Relaxed structures from a DFT study of CH2NH adsorbed on Al/Cu-terminated η2-CuAl(001) (axes b < c < a)

They can include metastable forms and reference structures, such as a clean host or a free molecule. Learned potentials proposed many of the starting structures, and made any amorphous part.

A slab (Al60CCu55H3N), relaxed in rev-vdW-DF2 with the first 80 atoms held:
120
Lattice="11.861 0 0 -5.7262 10.3872 0 0 0 27.5" pbc="T T F"
Al 3.222 1.439 6
Cu 5.719 1.651 6.026
Al -0.295 3.516 6
Cu 2.202 3.728 6.026
Al 8.048 5.594 6
Cu -1.315 5.806 6.026
Al 4.531 7.671 6
Cu 7.028 7.883 6.026
Al 1.013 9.749 6
Cu 3.511 9.961 6.026
Al 8.217 1.863 6.053
Al 4.699 3.94 6.053
Al 1.182 6.018 6.053
Al -2.335 8.095 6.053
Al 6.008 10.173 6.053
Cu 1.074 1.818 7.314
Cu 9.417 3.895 7.314
Cu 5.9 5.973 7.314
Cu 2.382 8.05 7.314
Cu -1.135 10.128 7.314
Cu 10.333 1.429 7.399
Cu 6.815 3.507 7.399
Cu 3.298 5.584 7.399
Cu -0.219 7.662 7.399
Cu -3.737 9.739 7.399
Al 5.745 1.694 8.638
Al 2.228 3.772 8.638
Al -1.29 5.849 8.638
Al 7.054 7.926 8.638
Al 3.536 10.004 8.638
Al 2.954 0.985 8.86
Al -0.563 3.063 8.86
Al 7.78 5.14 8.86
Al 4.263 7.217 8.86
Al 0.745 9.295 8.86
Al 0.163 0.276 9.083
Al 8.507 2.353 9.083
Al 4.989 4.431 9.083
Al 1.472 6.508 9.083
Al -2.046 8.586 9.083
Cu 7.436 0.541 10.321
Cu 3.919 2.618 10.321
Cu 0.401 4.696 10.321
Cu -3.116 6.773 10.321
Cu 5.227 8.851 10.321
Cu 4.834 0.152 10.406
Cu 1.317 2.229 10.406
Cu -2.201 4.307 10.406
Cu 6.143 6.384 10.406
Cu 2.625 8.462 10.406
Al 9.552 0.107 11.668
Cu 0.189 0.319 11.694
Al 2.686 0.531 11.72
Al 6.035 2.185 11.668
Cu 8.532 2.397 11.694
Al -0.832 2.608 11.72
Al 2.517 4.262 11.668
Cu 5.015 4.474 11.694
Al 7.512 4.686 11.72
Al -1 6.34 11.668
Cu 1.497 6.551 11.694
Al 3.995 6.763 11.72
Al -4.518 8.417 11.668
Cu -2.02 8.629 11.694
Al 0.477 8.841 11.72
Cu 7.404 0.486 12.982
Cu 3.886 2.564 12.982
Cu 0.369 4.641 12.982
Cu -3.148 6.718 12.982
Cu 5.195 8.796 12.982
Cu 4.802 0.097 13.067
Cu 1.284 2.175 13.067
Cu -2.233 4.252 13.067
Cu 6.111 6.33 13.067
Cu 2.593 8.407 13.067
Al 0.214 0.362 14.305
Al 8.557 2.44 14.305
Al 5.04 4.517 14.305
Al 1.523 6.595 14.305
Al -1.995 8.672 14.305
Al 5.779 1.78 14.537
Al 7.112 8 14.534
Al 3.573 10.062 14.526
Al -0.575 3.044 14.646
Al 2.314 3.753 14.578
Al -1.34 5.892 14.593
Al 0.782 9.361 14.729
Al 3.025 1 14.765
Al 7.789 5.222 14.794
Al 4.294 7.266 14.751
Cu 0.626 5.013 15.825
Cu 3.178 5.471 16.043
Cu -0.281 7.552 15.962
Cu 10.233 1.27 16.052
Cu 6.747 3.38 16.093
Cu -3.827 9.609 16.093
Cu 7.682 0.97 16.167
Cu 5.473 9.276 16.193
Cu 4.155 3.114 16.276
Cu -2.759 7.208 16.335
Al 0.59 1.071 17.102
Al 8.955 3.086 17.125
Cu -0.519 3.239 17.091
Al 5.422 5.161 17.12
Al -1.624 9.327 17.12
Cu 0.817 9.421 17.232
Cu 3.005 1.223 17.274
Al 5.502 1.312 17.304
Cu 7.982 5.305 17.309
Cu 4.296 7.337 17.267
Al 6.829 7.528 17.296
Al 3.243 9.53 17.262
Al 1.699 7.016 17.393
Al 1.948 3.623 17.583
Al -1.006 5.626 17.605
N 0.676 6.011 18.769
C 1.466 4.798 19.208
H 0.469 6.602 19.588
H 2.382 5.138 19.725
H 0.876 4.2 19.925

A slab (Al60CCu55H3N), relaxed in rev-vdW-DF2 with the first 80 atoms held:
120
Lattice="11.861 0 0 -5.7262 10.3872 0 0 0 27.5" pbc="T T F"
Al 3.222 1.439 6
Cu 5.719 1.651 6.026
Al -0.295 3.516 6
Cu 2.202 3.728 6.026
Al 8.048 5.594 6
Cu -1.315 5.806 6.026
Al 4.531 7.671 6
Cu 7.028 7.883 6.026
Al 1.013 9.749 6
Cu 3.511 9.961 6.026
Al 8.217 1.863 6.053
Al 4.699 3.94 6.053
Al 1.182 6.018 6.053
Al -2.335 8.095 6.053
Al 6.008 10.173 6.053
Cu 1.074 1.818 7.314
Cu 9.417 3.895 7.314
Cu 5.9 5.973 7.314
Cu 2.382 8.05 7.314
Cu -1.135 10.128 7.314
Cu 10.333 1.429 7.399
Cu 6.815 3.507 7.399
Cu 3.298 5.584 7.399
Cu -0.219 7.662 7.399
Cu -3.737 9.739 7.399
Al 5.745 1.694 8.638
Al 2.228 3.772 8.638
Al -1.29 5.849 8.638
Al 7.054 7.926 8.638
Al 3.536 10.004 8.638
Al 2.954 0.985 8.86
Al -0.563 3.063 8.86
Al 7.78 5.14 8.86
Al 4.263 7.217 8.86
Al 0.745 9.295 8.86
Al 0.163 0.276 9.083
Al 8.507 2.353 9.083
Al 4.989 4.431 9.083
Al 1.472 6.508 9.083
Al -2.046 8.586 9.083
Cu 7.436 0.541 10.321
Cu 3.919 2.618 10.321
Cu 0.401 4.696 10.321
Cu -3.116 6.773 10.321
Cu 5.227 8.851 10.321
Cu 4.834 0.152 10.406
Cu 1.317 2.229 10.406
Cu -2.201 4.307 10.406
Cu 6.143 6.384 10.406
Cu 2.625 8.462 10.406
Al 9.552 0.107 11.668
Cu 0.189 0.319 11.694
Al 2.686 0.531 11.72
Al 6.035 2.185 11.668
Cu 8.532 2.397 11.694
Al -0.832 2.608 11.72
Al 2.517 4.262 11.668
Cu 5.015 4.474 11.694
Al 7.512 4.686 11.72
Al -1 6.34 11.668
Cu 1.497 6.551 11.694
Al 3.995 6.763 11.72
Al -4.518 8.417 11.668
Cu -2.02 8.629 11.694
Al 0.477 8.841 11.72
Cu 7.404 0.486 12.982
Cu 3.886 2.564 12.982
Cu 0.369 4.641 12.982
Cu -3.148 6.718 12.982
Cu 5.195 8.796 12.982
Cu 4.802 0.097 13.067
Cu 1.284 2.175 13.067
Cu -2.233 4.252 13.067
Cu 6.111 6.33 13.067
Cu 2.593 8.407 13.067
Al 0.214 0.362 14.305
Al 8.557 2.44 14.305
Al 5.04 4.517 14.305
Al 1.523 6.595 14.305
Al -1.995 8.672 14.305
Al 5.785 1.767 14.531
Al 2.263 3.837 14.528
Al -1.254 5.923 14.53
Al 3.554 10.078 14.535
Al 7.094 7.925 14.6
Al 2.982 1.035 14.734
Al 7.841 5.159 14.749
Al 4.253 7.244 14.703
Al -0.535 3.11 14.75
Al 0.769 9.35 14.76
Cu 5.462 9.224 15.989
Cu -3.848 9.637 16.014
Cu 10.289 1.277 16.062
Cu 6.729 3.376 16.079
Cu 3.212 5.432 16.066
Cu -0.297 7.526 16.07
Cu 7.714 0.977 16.195
Cu 4.173 3.064 16.186
Cu 0.651 5.115 16.173
Cu -2.879 7.235 16.203
Al 8.932 3.067 17.109
Al 5.439 5.214 17.114
Al 1.905 7.228 17.107
Al -1.648 9.291 17.119
Cu 3.028 1.116 17.221
Cu 4.345 7.38 17.175
Al 5.509 1.301 17.291
Cu -0.478 3.17 17.259
Al 1.942 3.29 17.259
Cu 7.864 5.339 17.252
Al -1.524 5.463 17.302
Cu 0.864 9.453 17.264
Al 3.416 9.654 17.363
Al 0.459 0.764 17.534
Al 6.852 7.731 17.611
N -5.563 10.188 19.073
C 6.898 8.879 19.301
H -3.89 8.945 19.588
H 11.651 0.229 19.922
H 6.379 8.34 20.114

A slab (Al60CCu55H3N), relaxed in rev-vdW-DF2 with the first 80 atoms held:
120
Lattice="11.861 0 0 -5.7262 10.3872 0 0 0 27.5" pbc="T T F"
Al 3.222 1.439 6
Cu 5.719 1.651 6.026
Al -0.295 3.516 6
Cu 2.202 3.728 6.026
Al 8.048 5.594 6
Cu -1.315 5.806 6.026
Al 4.531 7.671 6
Cu 7.028 7.883 6.026
Al 1.013 9.749 6
Cu 3.511 9.961 6.026
Al 8.217 1.863 6.053
Al 4.699 3.94 6.053
Al 1.182 6.018 6.053
Al -2.335 8.095 6.053
Al 6.008 10.173 6.053
Cu 1.074 1.818 7.314
Cu 9.417 3.895 7.314
Cu 5.9 5.973 7.314
Cu 2.382 8.05 7.314
Cu -1.135 10.128 7.314
Cu 10.333 1.429 7.399
Cu 6.815 3.507 7.399
Cu 3.298 5.584 7.399
Cu -0.219 7.662 7.399
Cu -3.737 9.739 7.399
Al 5.745 1.694 8.638
Al 2.228 3.772 8.638
Al -1.29 5.849 8.638
Al 7.054 7.926 8.638
Al 3.536 10.004 8.638
Al 2.954 0.985 8.86
Al -0.563 3.063 8.86
Al 7.78 5.14 8.86
Al 4.263 7.217 8.86
Al 0.745 9.295 8.86
Al 0.163 0.276 9.083
Al 8.507 2.353 9.083
Al 4.989 4.431 9.083
Al 1.472 6.508 9.083
Al -2.046 8.586 9.083
Cu 7.436 0.541 10.321
Cu 3.919 2.618 10.321
Cu 0.401 4.696 10.321
Cu -3.116 6.773 10.321
Cu 5.227 8.851 10.321
Cu 4.834 0.152 10.406
Cu 1.317 2.229 10.406
Cu -2.201 4.307 10.406
Cu 6.143 6.384 10.406
Cu 2.625 8.462 10.406
Al 9.552 0.107 11.668
Cu 0.189 0.319 11.694
Al 2.686 0.531 11.72
Al 6.035 2.185 11.668
Cu 8.532 2.397 11.694
Al -0.832 2.608 11.72
Al 2.517 4.262 11.668
Cu 5.015 4.474 11.694
Al 7.512 4.686 11.72
Al -1 6.34 11.668
Cu 1.497 6.551 11.694
Al 3.995 6.763 11.72
Al -4.518 8.417 11.668
Cu -2.02 8.629 11.694
Al 0.477 8.841 11.72
Cu 7.404 0.486 12.982
Cu 3.886 2.564 12.982
Cu 0.369 4.641 12.982
Cu -3.148 6.718 12.982
Cu 5.195 8.796 12.982
Cu 4.802 0.097 13.067
Cu 1.284 2.175 13.067
Cu -2.233 4.252 13.067
Cu 6.111 6.33 13.067
Cu 2.593 8.407 13.067
Al 0.214 0.362 14.305
Al 8.557 2.44 14.305
Al 5.04 4.517 14.305
Al 1.523 6.595 14.305
Al -1.995 8.672 14.305
Al 2.281 3.85 14.526
Al -1.252 5.909 14.529
Al 7.085 8.002 14.528
Al 5.732 1.749 14.571
Al 3.601 10.007 14.579
Al -0.526 3.117 14.747
Al 2.956 1.063 14.772
Al 7.81 5.179 14.76
Al 4.328 7.246 14.759
Al 0.749 9.325 14.752
Cu 7.671 0.907 15.924
Cu 10.263 1.301 16.04
Cu 6.742 3.341 16.112
Cu 3.222 5.456 16.077
Cu -0.31 7.5 16.059
Cu -3.827 9.611 16.053
Cu 4.226 3.066 16.243
Cu 0.68 5.131 16.185
Cu -2.873 7.207 16.16
Cu 5.477 9.34 16.258
Al 0.627 1.007 17.124
Al 8.947 3.067 17.085
Al 5.418 5.192 17.112
Al 1.92 7.266 17.121
Al -1.643 9.301 17.088
Cu 0.793 9.402 17.235
Cu 3.151 1.132 17.288
Cu -0.453 3.216 17.257
Al 2.031 3.371 17.306
Cu 7.874 5.301 17.265
Al -1.51 5.468 17.3
Cu 4.335 7.442 17.266
Al 6.822 7.565 17.314
Al 5.683 1.355 17.508
Al 3.331 9.813 17.555
N 6.672 0.357 18.821
C 8.138 0.344 19.151
H 8.515 1.364 19.369
H 6.114 0.077 19.635
H 2.559 10.136 20.069

A slab (Al60CCu55H3N), relaxed in rev-vdW-DF2 with the first 80 atoms held:
120
Lattice="11.861 0 0 -5.7262 10.3872 0 0 0 27.5" pbc="T T F"
Al 3.222 1.439 6
Cu 5.719 1.651 6.026
Al -0.295 3.516 6
Cu 2.202 3.728 6.026
Al 8.048 5.594 6
Cu -1.315 5.806 6.026
Al 4.531 7.671 6
Cu 7.028 7.883 6.026
Al 1.013 9.749 6
Cu 3.511 9.961 6.026
Al 8.217 1.863 6.053
Al 4.699 3.94 6.053
Al 1.182 6.018 6.053
Al -2.335 8.095 6.053
Al 6.008 10.173 6.053
Cu 1.074 1.818 7.314
Cu 9.417 3.895 7.314
Cu 5.9 5.973 7.314
Cu 2.382 8.05 7.314
Cu -1.135 10.128 7.314
Cu 10.333 1.429 7.399
Cu 6.815 3.507 7.399
Cu 3.298 5.584 7.399
Cu -0.219 7.662 7.399
Cu -3.737 9.739 7.399
Al 5.745 1.694 8.638
Al 2.228 3.772 8.638
Al -1.29 5.849 8.638
Al 7.054 7.926 8.638
Al 3.536 10.004 8.638
Al 2.954 0.985 8.86
Al -0.563 3.063 8.86
Al 7.78 5.14 8.86
Al 4.263 7.217 8.86
Al 0.745 9.295 8.86
Al 0.163 0.276 9.083
Al 8.507 2.353 9.083
Al 4.989 4.431 9.083
Al 1.472 6.508 9.083
Al -2.046 8.586 9.083
Cu 7.436 0.541 10.321
Cu 3.919 2.618 10.321
Cu 0.401 4.696 10.321
Cu -3.116 6.773 10.321
Cu 5.227 8.851 10.321
Cu 4.834 0.152 10.406
Cu 1.317 2.229 10.406
Cu -2.201 4.307 10.406
Cu 6.143 6.384 10.406
Cu 2.625 8.462 10.406
Al 9.552 0.107 11.668
Cu 0.189 0.319 11.694
Al 2.686 0.531 11.72
Al 6.035 2.185 11.668
Cu 8.532 2.397 11.694
Al -0.832 2.608 11.72
Al 2.517 4.262 11.668
Cu 5.015 4.474 11.694
Al 7.512 4.686 11.72
Al -1 6.34 11.668
Cu 1.497 6.551 11.694
Al 3.995 6.763 11.72
Al -4.518 8.417 11.668
Cu -2.02 8.629 11.694
Al 0.477 8.841 11.72
Cu 7.404 0.486 12.982
Cu 3.886 2.564 12.982
Cu 0.369 4.641 12.982
Cu -3.148 6.718 12.982
Cu 5.195 8.796 12.982
Cu 4.802 0.097 13.067
Cu 1.284 2.175 13.067
Cu -2.233 4.252 13.067
Cu 6.111 6.33 13.067
Cu 2.593 8.407 13.067
Al 0.214 0.362 14.305
Al 8.557 2.44 14.305
Al 5.04 4.517 14.305
Al 1.523 6.595 14.305
Al -1.995 8.672 14.305
Al 5.79 1.761 14.528
Al 2.282 3.84 14.525
Al 7.093 7.999 14.522
Al 3.579 10.068 14.529
Al -1.295 5.88 14.586
Al -0.523 3.079 14.724
Al 7.771 5.202 14.747
Al 0.781 9.347 14.722
Al 2.984 1.028 14.755
Al 4.284 7.259 14.758
Cu -0.263 7.529 15.972
Cu 10.245 1.286 16.071
Cu 6.741 3.369 16.073
Cu 0.616 5.107 16.059
Cu 3.166 5.468 16.098
Cu -3.815 9.59 16.074
Cu 7.707 0.983 16.18
Cu 4.172 3.049 16.169
Cu -2.844 7.19 16.162
Cu 5.469 9.271 16.179
Al 0.584 0.991 17.11
Al 8.968 3.124 17.114
Al 5.398 5.136 17.111
Cu -0.461 3.226 17.205
Al -1.621 9.224 17.157
Cu 0.819 9.435 17.197
Cu 3.047 1.124 17.257
Al 5.515 1.288 17.287
Al 1.995 3.421 17.303
Cu 7.906 5.305 17.253
Cu 4.309 7.339 17.266
Al 6.821 7.524 17.292
Al 3.24 9.514 17.256
Al -1.405 5.619 17.597
Al 1.705 7.032 17.575
N -0.629 6.247 19.13
C 0.811 6.409 19.299
H 1.316 5.453 19.576
H -1.152 6.316 20.005
H 1.034 7.129 20.107
